Calculated properties

Crystal  Space group  Functional  Bulk modulus [GPa]
NbMoN2  P3m1, No. 156  PET-MAD-S 1.6 (machine-learned potential)  262
PtPdAuIn  Pmm2, No. 25  PBE  151